Simulation summary

RPBE gives missing O atom near the interface of an Al2SiO5 film on GaN(0001) (0.8 Å into the amorphous Al2SiO5 from interface 1, the Ga face, (0001), of GaN against Al2SiO5, total charge 0, reaction: the O vacancy + H2 → 2 H on its cations) (remark: one path at one site in one model; the reactants have a lower arrangement; not checked against measurements) an energy of the reaction-path starting point relative to the neutral site and H2 at infinite separation of 1.24 eV.

RPBE gives a normal Si-O bond in the near-interface region of the HfSiO4/Si(001) stack (0.1 Å into the Si from interface 1, the upper (001) face of Si against HfSiO4, total charge 0, reaction: Si-O + H2 → Si-H + H-O) (remark: one path at one site in one model; not checked against measurements) an energy of the reaction-path starting point relative to the neutral site and H2 at infinite separation of 0.52 eV, an ETS relative to neutral site + H2(g) of 2.65 eV and an energy of the final state with respect to the neutral site plus free H2 of 1.62 eV.

RPBE gives oxygen vacancy near the a-La2O3/a-HfO2 interface (0.5 Å into the amorphous La2O3 from interface 1, total charge 0, reaction: the O vacancy + H2 → 2 H on its cations) (remark: one path at one site in one model; the start was held apart, and is no minimum; the H2 is bound to the site; not checked against measurements) an energy of the reaction-path starting point relative to the neutral site and H2 at infinite separation of 0.71 eV.

r2SCAN+rVV10 predicts that oxygen vacancy (V_O) in the vicinity of the SiO2/Si(110) interface (0.7 Å into the amorphous SiO2 from interface 1, total charge 0, reaction: Si-Si + H2 → Si-H + H-Si) (remark: one path at one site in one model; may include a change elsewhere in the stack; not checked against measurements) has an energy of the reaction-path starting point relative to the neutral site and H2 at infinite separation of 0.19 eV, an ETS relative to neutral site + H2(g) of 1.74 eV and an energy of the final state with respect to the neutral site plus free H2 of -0.59 eV.